* tetragonal LaMn2GeSi (space group I4mm, #107), +0.5% biaxial strain parallel to (001): PBEsol+DMFT largest screened d-shell local moment in the paramagnetic phase 2.166 Bohr magnetons, max. d-shell μ_inst 2.769 Bohr magnetons